Computed values

4H-SiC, defect pair of a silicon vacancy defect and a carbon-on-silicon antisite (Vac_Si–C_Si), 4H polytype, charge -3, spin 1/2, on the hexagonal site of Si and the quasi-cubic site of Si, about Cs symmetry, nucleus: C with 4 C at 1.57 to 1.69 Å, part of the defect, 1.57 Å from the atom with the most spin; HSE06 hybrid DFT; smallest-magnitude principal component of the carbon-13 HFC tensor: -28.8 MHz; ¹³C hyperfine principal value A2 (intermediate in magnitude): -30.9 MHz; ¹³C hyperfine tensor eigenvalue with the largest absolute value: -31.3 MHz; part of the ¹³C hyperfine constant a_iso due to core-electron spin polarization: 4.10 MHz